First-principles data

With DFT (PBEsol), we obtain for Y2Fe4Si3Ge (space group Amm2) (-1.2% biaxial strain in the (001) plane) a volume of 14.5 Å³/atom. Calculations on intermetallic V$_{4}$Rh$_{4}$Zn$_{3}$In (space group I4mm) with optPBE-vdW (remark: doubtful: it relaxed to a cell whose proportions differ from the given one's by over 8%) yield a volume of 15.1 Å³/atom. Calculations on Cd2Hg2ZnSe5 (space group R3m) (-1.2% biaxial strain in the (10-10) plane) with r²SCAN0 yield a volume of 27.1 Å³/atom. Calculations on CoPdNi2 (space group R3m) with HSE06 hybrid DFT yield a volume of 12.8 Å³/atom. With DFT-LDA, we obtain for lanthanum iron aluminum carbide (La$_{2}$Fe$_{2}$Al$_{2}$C) (space group C2/m) (biaxially strained by -0.8% in the (001) plane) a volume of 17.5 Å³/atom. With PET-OMAD-S (machine-learned potential), we obtain for magnesium orthotitanate (space group C2/m) a volume of 11.6 Å³/atom. With DFT (PBEsol), we obtain for barium lutetium telluride (BaLuTe$_{2}$) (space group P4/mmm) a volume of 33.5 Å³/atom. Calculations on BiSbTe$_{3}$ (space group P2/m) with PET-OMAD-S+D3(BJ) (machine-learned potential) yield a volume of 30.6 Å³/atom. With r²SCAN+SOC, we obtain for strontium gallium phosphide (SrGa$_{2}$P$_{2}$) (space group R$\bar{3}$m) a volume of 22.4 Å³/atom. With r2SCAN meta-GGA, we obtain for SnSi$_{2}$Ge$_{3}$ (space group P3m1) (biaxially strained by -0.5% in the (0001) plane) a volume of 23.5 Å³/atom. Calculations on ruthenium copper oxide (RuCuO$_{3}$) (space group Pmmm) with BEEF-vdW yield a volume of 11.7 Å³/atom. With DFT (PBEsol), we obtain for intermetallic TiMnMo (space group Imma) a volume of 14.3 Å³/atom.